Computed values

When a Zn atom (bonded to 4 O; 3.74 Å from the defect) at an O vacancy (charge 0; the missing O was bonded to 1 In and 2 Ga; nearest metals Ga at 1.4 Å, Ga at 1.5 Å, In at 2.3 Å, In at 3.3 Å and In at 3.7 Å) in amorphous InGaZnO₄ quenched at 270 K/ps is calculated with LAK on r2SCAN geometries (remark: such values missed their lab check; a learned potential made the glass; includes a lasting rearrangement of the glass), the nuclear quadrupole coupling constant C_Q of ⁶⁷Zn is 33.3 MHz.